DFT results

TASK gives an As-vacancy defect near the Al2O3–In0.5Ga0.5As(001) (cation-terminated) interface (1.9 Å deep in In0.5Ga0.5As from its bottom cation-terminated (001) interface with Al2O3 (interface 2), site with 2 Ga and 2 In nearest neighbors) (remark: one site in one model; shallow levels aren't counted; includes a wider rearrangement of the stack) an energetically favoured charge state with E_F at the top of the In0.5Ga0.5As valence band of 1 e and a stable charge q at the In0.5Ga0.5As conduction-band edge Fermi level position of -1 e.